Simulation summary

amorphous NbPbTeOx (Nb:Pb:Te = 26:16:58) by r²SCAN+rVV10 (remark: a learned potential made the glass) → electronic dielectric constant 4.50, static dielectric constant 27.2
amorphous GeSe (atomic ratio Ge:Se = 50:50) by r²SCAN+rVV10 (remark: a learned potential made the glass) → electronic dielectric constant 12.0, static dielectric constant 21.4
amorphous In49Sn37Si14 oxide by r²SCAN+rVV10 (remark: a learned potential made the glass) → electronic dielectric constant 4.01, static dielectric constant 13.8
amorphous TaTiGeHfOx (Ta:Ti:Ge:Hf = 67:13:12:8) by r²SCAN+rVV10 (remark: a learned potential made the glass) → electronic dielectric constant 4.30, static dielectric constant 18.3